Computed values

Crystal	Case	Method	Result
gaseous Mo(CO)4(py)	name: tetracarbonyl(pyridine)molybdenum	ωB97M-V//ωB97X-D3(BJ)	cation relaxation energy (E_relaxed − E_neutral geometry) -0.33 eV; energy of the relaxed anion relative to the anion at the neutral geometry -0.09 eV
gaseous SbMe2Ph	name: dimethyl(phenyl)antimony	ωB97M-V//ωB97X-D3(BJ)	cation relaxation energy (E_relaxed − E_neutral geometry) -0.67 eV
gaseous ScH(iPr)2	name: hydridodiisopropylscandium	ωB97M-V//ωB97X-D3(BJ)	cation relaxation energy (E_relaxed − E_neutral geometry) -0.68 eV
gaseous InMe2(iPr-amd)	name: (N,N'-diisopropylacetamidinato)dimethylindium	ωB97M-V//ωB97X-D3(BJ)	cation relaxation energy (E_relaxed − E_neutral geometry) -0.33 eV
gaseous MgCl(NiPr2)	name: chloro(diisopropylamido)magnesium	ωB97M-V//ωB97X-D3(BJ)	cation relaxation energy (E_relaxed − E_neutral geometry) -0.24 eV
gaseous SbCl2(OSiMe3)	name: dichloro(trimethylsiloxo)antimony	ωB97M-V//ωB97X-D3(BJ)	cation relaxation energy (E_relaxed − E_neutral geometry) -0.93 eV
gaseous La(NH2)(OiPr)2	name: amidodiisopropoxolanthanum	ωB97M-V//ωB97X-D3(BJ)	cation relaxation energy (E_relaxed − E_neutral geometry) -0.93 eV; energy of the relaxed anion relative to the anion at the neutral geometry -0.06 eV